Formula; Symmetry; System; Method; Remark; Result
an extra Mg atom in phosphosilicate glass with one P to eight Si; -; charge 0, mean over cells' lowest sites; r²SCAN; "not checked against measurements; the glass is a bond-switching model"; "solution energy with bulk magnesium as the reference state -1.42 eV; solution energy relative to a free Mg atom -3.13 eV"
CF on C-precovered Ru(0001) (3.9 C/nm²); -; cell cross-section 1.02 nm^2; rev-vdW-DF2; "this method missed its lab check on clean surfaces; the search may have missed a lower arrangement of the layer"; "formation energy relative to CH4(g), HF(g) and H2(g) 1.52 eV; change in adsorption energy relative to the clean surface (positive = weaker binding) 0.48 eV"
Ti2P; P-62m; r2SCAN structure; HSE06 + Boltzmann transport with a constant mean free path; the same calculation in r2SCAN missed its lab check; "ordinary Hall coefficient R0 at 295 K in a weak field parallel to a (negative for electron-like carriers) -6.60 ×10⁻¹⁰ m³/C; low-field ordinary RH (295 K, H ∥ c) -1.90 ×10⁻¹⁰ m³/C; ordinary ⟨RH⟩ (295 K, B → 0, orientation average) -5.04 ×10⁻¹⁰ m³/C"
anation of aqueous [TaCl5(H2O)] by Cl⁻ to give [TaCl6]⁻ and H2O; -; -; PBE0-D3(BJ)/SMD//B3LYP-D4 with no outer waters; "the same calculation in ωB97M-V/SMD missed its lab check; the method's mean absolute error on like measurements is 8.8 log units"; log₁₀ K_bind (25 °C) 12.0